DFT results

## BeHgS2 in Pmn2_1, (100) slab, 7.4 Å film
HSE06 results
nearest-neighbor distance averaged over all atoms: 2.163 Å
slab thickness between the outermost nuclei: 6.258 Å
minimum atomic pair distance r_min: 2.028 Å

## MgNb3O8 in Cm, Cl substituting for O (site 2 of 8), 4.17% Cl
HSE06 results
remark: doubtful: the cells may differ in a second way, such as a distortion that only some of them made, so their differences needn't come from the stated change
N(E) within ~0.4 eV of EF: 0.077 states/eV per atom

## Ba2CePtO6 in Fm-3m, K substituting for Ba, 1 in 6
r²SCAN results
substitution energy E_sub: 3.85 eV

## In7AlAs5Sb3 in Pm, P substituting for Sb (site 1 of 3), 1 in 6
HSE06 results
substitution energy E_sub: -0.07 eV